crystal & symmetry & system & functional & remark & result \\
\hline
bare Ru(0001) & - & inhibitor layer of thiophene (bound by thiophene → C4H4S*), 1.57 nm² cell & optB88-vdW//r2SCAN+rVV10 & r2SCAN+rVV10 missed its lab check on layers' densities and losses; a denser layer of further products may form & reaction energy per added molecule (from 1.9 to 2.5 per nm²) -2.08 eV \\
gaseous TaF5(NH3) & - & name: amminepentafluorotantalum & binary-encounter-Bethe (BEB) theory on Hartree-Fock orbitals with an ωB97M-V threshold & not checked against measurements; Hartree-Fock's electronic state may differ from DFT's & total electron-impact ionization cross section at 15 eV 0.0682 Å²; total electron-impact ionization cross section at 20 eV 0.822 Å²; total electron-impact ionization cross section at 30 eV 4.06 Å²; total electron-impact ionization cross section at 50 eV 7.70 Å²; total electron-impact ionization cross section at 70 eV 9.37 Å²; total electron-impact ionization cross section at 100 eV 10.2 Å² \\
pristine MgO (100) facet & - & C atom (bonded to 3 H and N; one of 8 alike) of intact adsorbed Ti(NMe2)4, coverage 0.71 × 10¹⁴ cm⁻² & HSE06 ΔSCF on r2SCAN+rVV10 geometries & its lab check passed, but had no case like this & core-level C 1s binding energy (from the vacuum level of the adsorbate-free surface, calibrated to one measured line) 290.13 eV \\
amorphous SiO2 with 4.1 OH per nm² & - & reaction BuPO3H2 → O2P(OH)Bu* + H* (by O-H scission, opening one of the surface's Si-O bonds; BuPO3H2 = butylphosphonic acid), 1.45 nm² cell, gas at 10 Pa & transition-state theory on r2SCAN+rVV10 & this method missed its lab check on sticking probabilities; an unconfirmed saddle; one patch of a glass that a learned potential made; the product can fall back, so it assumes a further step that takes 1 s; the slab has a lower form; with estimated vibrations & log10 of the net rate per site in s⁻¹, ignoring competing reactions (150 °C) -2.5; log10 of the net rate per site in s⁻¹, ignoring competing reactions (250 °C) -3.7; log10 of the net rate per site in s⁻¹, ignoring competing reactions (350 °C) -5.8; log10 of the net rate per site in s⁻¹, ignoring competing reactions (450 °C) -7.4 \\
NH3* + Cl* → NH2* + HCl* on the Si-terminated IrSi(011) surface (b < a < c) & - & - & r2SCAN+rVV10//rev-vdW-DF2 & the same calculation in rev-vdW-DF2 missed its lab check & activation barrier from the separately adsorbed reactants 1.61 eV \\
adsorbate-free monoclinic HfO2(001) surface & - & ordered monolayer of the alcohol C18H38O (R-OH → RO* + H*, R = octadecyl, H* on a surface anion), molecular coverage 2.53 nm⁻², 2 per periodic cell & rev-vdW-DF2 & this kind of calculation missed its lab check & monolayer thickness (from the uncoated surface's top atom to the molecules', not counting H) 11.1 Å \\
In- and Ta-codoped o-ZrO2 (Pca2₁), In at 6.25% and Ta at 6.25% of the cation sublattice & - & σ = 0, Zr28In2Ta2O64 SQS (one configuration), homogeneous P reversal through Pbcm, O anions traversing the metal planes & GGA-PBEsol & the same calculation in r2SCAN+rVV10 missed its lab check; real films switch at far lower fields & intrinsic coercive field from the path's steepest slope (forward) 14.5 MV/cm; intrinsic coercive field from the path's steepest slope (backward) 14.3 MV/cm \\
amorphous InGaZnO4 with a low mass density of 4.75 g cm⁻³ & - & Ga atom (neighbours O at 1.83, 1.83, 1.84 and 1.86 Å; nearest metal In at 2.98 Å; 3.48 Å from the defect) at interstitial H (charge 0; as H on metal; nearest metals Zn at 1.6 Å, Ga at 3.5 Å, Ga at 4.1 Å, Ga at 4.2 Å and In at 4.4 Å) & HSE06 on r2SCAN geometries & a learned potential made the glass; this method's Ga and In couplings were 30 to 70% too small in two measured radicals; the isotropic part lacks core polarization; this form is never the stable one in HSE06 & isotropic ⁶⁹Ga hyperfine coupling -30.0 MHz; principal ⁶⁹Ga hyperfine value (smallest in size) -27.9 MHz; principal ⁶⁹Ga hyperfine value (middle in size) -30.8 MHz; principal ⁶⁹Ga hyperfine value (largest in size) -31.2 MHz \\
isobutane adsorbed on hydroxylated α-Al2O3(0001), with 15.3 bridging OH per nm² & - & coverage 0.73 per nm², intact & r2SCAN+rVV10 in VASP & not checked against measurements & adsorption energy (negative if bound) -0.38 eV \\
charge-compensated Gd/Si co-doped polar orthorhombic HfO2 (Pca2_1) with Gd on 6.25% and Si on 3.12% of cation sites and vacancies on 1.56% of O sites & - & stress-free, one Hf29Gd2SiO63 SQS, monodomain, 1 = long axis, 3 = polarization direction with fluorite as the nonpolar reference & HSE & not checked against measurements & piezoelectric constant e33 -0.86 C/m²; piezoelectric constant e31 -1.17 C/m²; piezoelectric constant e32 -0.98 C/m²; piezoelectric constant e15 -0.08 C/m²; piezoelectric constant e24 0.58 C/m² \\
fluorinated bixbyite In2O3(111), with 3.4 F per nm² & - & top In atom (originally bonded to 3 O and 3 F) carrying 2 NH3, 1.78 nm² cell & r2SCAN+rVV10 & a state may be metastable & Bader charge of the In atom 2.03 e; total Bader charge of the ligands 0.25 e; outward displacement of the In atom 2.80 Å; length of the In atom's shortest bond to the surface 2.15 Å; number of the In atom's remaining bonds to the surface 3 \\
wurtzite GaN & P63mc & S on N's site next to interstitial N, charge 0, atom: Ga with 3 N at 1.91 to 1.92 Å and 1 S at 2.16 Å, 2.2 Å from the defect & PBEsol ΔSCF on r2SCAN geometries & such values missed their lab check, which had only other elements & core-level Ga 2p binding-energy shift (relative to the perfect crystal) 0.14 eV \\
HCOOH* → CHOH* + O* on Mo(110) precovered with 10.7 F/nm² & - & surface cell area 1.12 nm² & r2SCAN+rVV10//rev-vdW-DF2 & not checked against measurements; the layer rearranges into a higher form than its reference, and a lower one may exist; the layer has a lower arrangement that the search missed & reaction energy (each species adsorbed separately) -1.15 eV \\
gas-phase dissociative electron attachment e⁻ + GaMe3(AsH3) → GaMe2(AsH3) + CH3⁻ & - & - & CCSD(T)//ωB97X-D3(BJ) & not checked against measurements & thermochemical threshold energy at 0 K 3.23 eV \\
β-Si3N4 & P63/m & B on Si's site next to O on N's site, charge -1, spin 1/2, on the N site with 3 Si at a mean 1.74 Å, about C1 symmetry & r2SCAN on HSE06 geometries & this charge is never the stable one & net spin on all the B atoms 0.50 electrons; net spin on all the N atoms 0.23 electrons; net spin on all the O atoms 0.01 electrons; net spin on all the Si atoms 0.26 electrons \\
the reaction Mo(Cp)* + H* → Mo* + CpH* on Si-terminated Mo3Si(110) & - & - & harmonic transition-state theory on optB88-vdW//rev-vdW-DF2 & the same calculation in rev-vdW-DF2 missed its lab check on barriers; only an estimate, as no saddle converged & log10 of the backward rate constant in s⁻¹ (300 °C, per site at unit coverages) 6.6 \\
reaction Ti(CH3NCH2)(N(CH3)2)Cl2* → Ti(N(CH3)2)Cl2* + CH3NCH2* on Si-terminated C54-TiSi2(111) & - & - & rev-vdW-DF2 & this method puts whole depositions too far uphill & reaction energy (each species adsorbed separately) -0.37 eV \\
reaction PH(NH2)(g) + e⁻ → PH⁻(g) + NH2(g) & - & - & B2GP-PLYP-D3(BJ)//ωB97X-D3(BJ) & not checked against measurements; a structure keeps a stray imaginary mode & thermochemical threshold energy at 0 K 2.34 eV \\
monoclinic gallium sesquioxide & - & substitutional B impurity at the Ga site, tetrahedral Ga site, neutral, B relaxed off the site, 1e20 defects/cm³, axes b < c < a & PBEsol (partly with r2SCAN force constants) + T-matrix and Boltzmann transport & the same calculation in r2SCAN missed its lab check & lattice thermal conductivity at 300 K (along a) 11.1 W/(m K); lattice thermal conductivity at 300 K (along b) 18.0 W/(m K); lattice thermal conductivity at 300 K (perpendicular to a and b) 14.0 W/(m K) \\
Ir(OH)⁻ formation by electron attachment to gas-phase IrO(OH) with loss of a neutral oxygen atom & - & - & r2SCAN-D4//ωB97X-D3(BJ) & not checked against measurements; a ground state's spin is unsure & thermochemical threshold energy at 0 K 4.78 eV \\
TiN(100) (clean surface) & - & MoOF4 adsorbed on a full inhibitor layer of bis(dimethylamino)dimethylsilane (bound by SiMe2(NMe2)2 → SiC4H12N* + C2H6N*; 1.1 per nm²), 1.78 nm² supercell & rev-vdW-DF2//r2SCAN+rVV10 & not checked against measurements; its electronic state is in doubt & molecular adsorption energy (negative if bound) -4.18 eV \\
gaseous WHCl3 & - & - & r2SCAN-D4//PBE0-D3(BJ) & - & energy of the broken-symmetry singlet relative to the triplet 33.6 kJ/mol \\
lone Pb atom on a substrate-free pristine 1T-TiS2 single layer & - & adsorbed state, relaxed & r2SCAN+rVV10 & - & Bader charge of Pb 1.09 e; shortest Pb-S distance 2.67 Å; shortest Pb-Ti distance 3.38 Å \\
HF-mediated In–P bond scission in the InP model cluster In(OH)2(H2O)-PH2 in water & - & no further explicit waters, etchant at 1 mol/L, a path on which the metal first binds the new group & ωB97M-V/SMD//B3LYP-D4 & this method missed its lab check; includes the metal's uptake of water; the metal may hold too few waters & electronic energy of the reactant complex relative to the separated reactants -72.1 kJ/mol; electronic energy of the first transition state relative to the separated reactants (2 H transfers) 26.6 kJ/mol; electronic energy of the first intermediate relative to the separated reactants (with the bond whole and no new group other than water on the metal) -7.3 kJ/mol; electronic energy of the second transition state relative to the separated reactants (In-F forms and H transfer) 3.7 kJ/mol; electronic energy of the second intermediate relative to the separated reactants (with the bond whole and a new group other than water on the metal) -43.1 kJ/mol; electronic energy of the third transition state relative to the separated reactants (In-P breaks) -21.8 kJ/mol \\
a parallel bilayer of H-MoTe2 midway between AbA BcB and AbA CaC stacking & - & sites lettered from the bottom, anions in capitals & optB86b-vdW & not checked against measurements; sensitive to the choice of valence shells & energy relative to AbA BcB stacking 22.09 meV per unit cell; interlayer spacing between the facing atomic planes 3.596 Å \\
the aqueous equilibrium [Cu(C2H4NO2)(H2O)4]⁺ + C2H4NO2⁻ ⇌ [Cu(C2H4NO2)2(H2O)] + 3 H2O & - & ligand, in any protonation state: glycinate & ωB97M-V/SMD//B3LYP-D4 with 12 explicit outer waters & this method missed its lab check; the method's mean absolute error on like measurements is 1.8 log units & log10 of the binding constant at 25 °C 7.5; standard Gibbs energy of reaction at 25 °C -42.7 kJ/mol \\
hydrogen-passivated silicon (110) surface outside the reaction site & - & reaction SiH2Cl2(g) → SiH2Cl* + Cl* (dissociative adsorption; SiH2Cl goes to the Ge atom and Cl to the Si atom) at two bonded surface atoms (bare Si and bare Ge), 1.25 nm² surface cell & transition-state theory on HSE06-D3(BJ)//r2SCAN+rVV10 & r2SCAN+rVV10 missed its lab check on barriers & log10 of the rate constant of crossing the barrier in s⁻¹ (from the adsorbed state, 800 °C) 10.7; log10 of the rate constant of crossing the barrier in s⁻¹ (from the adsorbed state, 1000 °C) 10.9 \\
hydrogen-passivated silicon (111) surface outside the reaction site & - & reaction SiH4(g) → SiH3* + H* (dissociative adsorption) at two neighbouring top atoms (bare Si and bare Si), 1.15 nm² surface cell & HSE06-D3(BJ)//r2SCAN+rVV10 & r2SCAN+rVV10 missed its lab check on barriers & activation barrier (from the adsorbed state) 0.18 eV; transition-state energy (relative to the separated reactants) -0.14 eV; reverse barrier 2.50 eV; overall barrier (largest rise from any state to a later one) 0.18 eV \\
gas-phase insertion Pt(CH3)2(cod) + SiF2 → Pt(SiF2CH3)(CH3)(cod) & - & cod: 1,5-cyclooctadiene & ωB97X-D3(BJ) & - & Pt-C distance (broken bond, in the product) 3.55 Å; Pt-C Mayer bond order (broken bond, in the product) 0.00; Pt-Si distance (new bond in the product) 2.27 Å; Pt-Si Mayer bond order (new bond in the product) 0.97; Si-C distance (new bond in the product) 1.86 Å; Si-C Mayer bond order (new bond in the product) 1.12 \\
Ir(111) with 1.0 Cl/nm² on the terrace & - & etch step *IrCl3 + *Cl → IrCl4(g) (the Ir is an adatom, and takes Cl from the terrace), 1.02 nm² surface cell & transition-state theory on RPBE//r2SCAN+rVV10 & not checked against measurements; the products lie above the transition state & log10 of the rate constant of crossing the barrier in s⁻¹ (25 °C) 3.5; log10 of the rate constant of crossing the barrier in s⁻¹ (250 °C) 7.5; log10 of the rate constant of crossing the barrier in s⁻¹ (600 °C) 9.6 \\
clean tungsten (110) surface & - & (cyclopentadienyl)tris(dimethylamido)hafnium adsorbed on a full inhibitor layer of butanoic acid (bound by nPrCOOH → C4H7O* + O* + ½ H2; 4.0 per nm²), 1.48 nm² supercell & transition-state theory on optB88-vdW//r2SCAN+rVV10 & not checked against measurements; with estimated vibrations & Arrhenius activation energy of molecular desorption (250 °C) 1.21 eV; log10 of the rate constant of molecular desorption in s⁻¹ (150 °C) 4.6; log10 of the rate constant of molecular desorption in s⁻¹ (250 °C) 7.4; log10 of the rate constant of molecular desorption in s⁻¹ (350 °C) 9.3 \\
triclinic hafnium zirconate & P-1 & interstitial F, chemically ordered alloy, elemental reservoirs (Δμ_i = 0 for all species) & r2SCAN with HSE06 band edges & a lower state may be missing; not checked against measurements & formation energy with Fermi level in mid gap -1.47 eV; most stable charge with Fermi level in mid gap -1 e \\